PBEsol on HSE06 geometries predicts that lanthanum incorporated on the hafnium sublattice neighboring yttrium incorporated on the zirconium sublattice in ordered Hf0.5Zr0.5O2 in Pc (polar orthorhombic phase, Hf and Zr in alternate (001) planes, charge -1, spin 1/2, about C1 symmetry, nucleus: Zr with 7 O at 2.04 to 2.22 Å, 3.19 Å from the atom with the most spin) (remark: this charge is never the stable one; the defect's images may have set the spin's place; the isotropic part is numerically unsure by about 3 MHz; the isotropic part lacks core polarization) has a ⁹¹Zr Fermi contact term A_iso of 4.62 MHz.
DFT-HSE06 predicts that aluminum incorporated on the zirconium sublattice neighboring chlorine incorporated on the oxygen sublattice in monoclinic ZrO2 in P21/c (charge -1, spin 1/2, on the O site with 3 Zr at a mean 2.09 Å, about C1 symmetry, nucleus: Zr with 7 O at 2.05 to 2.31 Å, 5.65 Å from the atom with the most spin) (remark: hardly checked against measurements for such a metal; much of the isotropic part may be the PAW potential's error; the isotropic part is numerically unsure by about 3 MHz; the orbital term is left out, and may be large; the isotropic part lacks core polarization) has a ⁹¹Zr Fermi contact term A_iso of -6.38 MHz.
PBEsol on HSE06 geometries predicts that boron incorporated on the silicon sublattice neighboring zirconium incorporated on the silicon sublattice in alpha-quartz SiO2 (charge 0, spin 1/2, about C1 symmetry, nucleus: Zr with 5 O at 1.91 to 2.84 Å, part of the defect, 2.06 Å from the atom with the most spin) (remark: the isotropic part is numerically unsure by about 3 MHz; the isotropic part lacks core polarization) has a ⁹¹Zr Fermi contact term A_iso of 2.48 MHz.
DD-PBE0 on HSE06 geometries gives N on O's site next to N on O's site in ZrSiO4 in I41/amd (charge -1, spin 1/2, about C1 symmetry, nucleus: Zr with 2 N at 2.04 to 2.26 Å and 6 O at 2.17 to 2.38 Å, 2.26 Å from the atom with the most spin) (remark: this charge is never the stable one; the isotropic part is numerically unsure by about 3 MHz; the isotropic part lacks core polarization) a ⁹¹Zr Fermi contact term A_iso of 8.98 MHz.
DFT-HSE06 predicts that zirconium incorporated on the indium sublattice neighboring the fluorine interstitial in bixbyite In2O3 in Ia-3 (charge +1, spin 1/2, on the In site with 6 O at a mean 2.19 Å, about C1 symmetry, nucleus: Zr with 6 O at 2.08 to 2.19 Å and 1 F at 2.09 Å, part of the defect, 2.14 Å from the atom with the most spin) (remark: a lower, rearranged state exists; the isotropic part is numerically unsure by about 3 MHz; the isotropic part lacks core polarization) has a ⁹¹Zr Fermi contact term A_iso of 8.95 MHz.
PBEsol on HSE06 geometries gives Si on Al's site next to Zr on Al's site in α-Al2O3 in R-3c (charge +1, spin 1/2, about C1 symmetry, nucleus: Zr with 6 O at 1.99 to 2.19 Å, part of the defect and with the most spin) (remark: hardly checked against measurements for such a metal; this charge is never the stable one; much of the isotropic part may be the PAW potential's error; the isotropic part is numerically unsure by about 3 MHz; the orbital term is left out, and may be large; the isotropic part lacks core polarization) a ⁹¹Zr Fermi contact term A_iso of 100 MHz.
DD-PBE0 on HSE06 geometries gives Zr on Hf's site next to interstitial O in monoclinic HfO2 in P21/c (charge +1, spin 1/2, about C1 symmetry, nucleus: Zr with 8 O at 2.10 to 2.29 Å, part of the defect, 2.18 Å from the atom with the most spin) (remark: this charge is never the stable one; the isotropic part is numerically unsure by about 3 MHz; the isotropic part lacks core polarization) a ⁹¹Zr Fermi contact term A_iso of 9.21 MHz.
PBEsol on HSE06 geometries predicts that Zr on Al's site next to a vacancy of N in wurtzite AlN in P63mc (charge -1, spin 1/2, about Cs symmetry, nucleus: Zr with 4 N at 2.12 to 2.86 Å, part of the defect and with the most spin) (remark: hardly checked against measurements for such a metal; much of the isotropic part may be the PAW potential's error; the isotropic part is numerically unsure by about 3 MHz; the orbital term is left out, and may be large; the isotropic part lacks core polarization) has a ⁹¹Zr Fermi contact term A_iso of -2.50 MHz.